Calculated properties

With MACE-MPA-0 (machine-learned potential), we obtain for Ba2VNbO6 [P4/mmm] (-1.5% uniaxial strain along [001]) an E_strain of 1.407 meV atom⁻¹ and a uniaxial tensile stress (negative in compression) of -2.135 GPa.

Calculations on monoclinic CsNiAs₂Te₇ [C2] with MACE-MPA-0 (machine-learned potential) (remark: doubtful: it relaxed to a cell whose proportions differ from the given one's by over 8%) yield a lowest ω_opt(Γ) (< 0 if imaginary) of 22.85 cm⁻¹.

Calculations on hexagonal TaMoN₂ [P6₃/mmc] (+0.75% biaxial strain in the (10-10) plane) with DFT (r2SCAN) yield a cell volume per atom of 10.6 Å^3/atom.

With PET-OMat-S (machine-learned potential), we obtain for TaNbN2 [Pmma] (+1% uniaxial strain along [010]) an E_strain of 1.368 meV atom⁻¹ and a uniaxial tensile stress (negative in compression) of 4.089 GPa.

With PET-MAD-S 1.6 (machine-learned potential), we obtain for Li2InAl [Fm-3m] (on the lattice of Li2AgAl) a lowest ω_opt(Γ) (< 0 if imaginary) of 171.2 cm⁻¹.

With DFT (PBEsol), we obtain for monoclinic AlNbO4 [C2/m] (+3.6% shear strain between [001] and [010]) an E_strain of 3.289 meV atom⁻¹ and a τ_shear of 2.505 GPa.

Calculations on hexagonal AgMnP [P6̄2m] with DFT (PBEsol) yield a heat of formation of 0.18 eV per atom.

With DFT (PBE), we obtain for tetragonal Si₂CGe [P4̄m2] (-1% biaxial strain in the (001) plane) a strain component in the direction normal to (001) of 0.650 %.

Calculations on K2AuBi [F-43m] with PET-MAD-S 1.6 (machine-learned potential) (remark: without LO-TO splitting) yield a highest Γ-point phonon frequency of 145 cm⁻¹.

Calculations on orthorhombic MgAu₂SiS₄ [Pmn2₁] with DFT (PBE) yield a Hill shear modulus of 7.46 GPa, an isotropic Young's modulus in the Voigt–Reuss–Hill (VRH) scheme of 18.62 GPa, a polycrystalline Poisson's ratio ν (Hill average) of 0.248, a polycrystalline P-wave velocity of 2.090 km s⁻¹ and a polycrystalline shear wave velocity of 1.209 km s⁻¹.

With DFT (r2SCAN), we obtain for rhombohedral Nb₂WMo₂ [R3̄m] (-3% biaxial strain in the (0001) plane, other dimensions held) a mean nearest-neighbour distance of 2.694 Å, a shortest Mo–X distance (X in the first shell) of 2.684 Å and a longest Mo–X distance (X = first-shell neighbor) of 2.801 Å.

Calculations on In4SbAs2P [P-42m] with PET-OMAD-S+D3(BJ) (machine-learned potential) yield a heat of formation of -0.08 eV per atom.